DFT results

We ran DFT-PBEsol on the (0001) surface of Cd₃Gd (space group P6₃/mmc) (7.4 Å thick film) and found that its spin polarisation in the vicinity of the Fermi level is -58.31 % and its maximum spin magnetic moment on a single atom is 7.027 Bohr magnetons.